Simulation summary

solid HgCl2 (molecular crystal, space group Pnma, 4 formula units per primitive cell) was studied in r2SCAN-D4//rev-vdW-DF2 (remark: the same calculation in rev-vdW-DF2 missed its lab check on differences between like compounds; melting and decomposition are ignored), where its log10 of the vapor pressure in Pa (25 °C) equals -1.0, its log10 of the vapor pressure in Pa (50 °C) equals 0.1, its log10 of the vapor pressure in Pa (100 °C) equals 1.8, its log10 of the vapor pressure in Pa (150 °C) equals 3.1 and its sublimation temperature at a vapor pressure of 1 Torr equals 385 K. Within scalar-relativistic LDA, a pair of neutral P and Kr atoms in vacuum (zero of energy at infinitely separated atoms, lowest electronic state obtained) (remark: not checked against measurements) is found to have an interaction energy (0.5 Å apart) of 1097.4 eV, an interaction energy (0.6 Å apart) of 615.8 eV, an interaction energy (0.7 Å apart) of 371.2 eV, an interaction energy (0.8 Å apart) of 240.3 eV, an interaction energy (0.9 Å apart) of 162.4 eV and an interaction energy (1 Å apart) of 110.5 eV.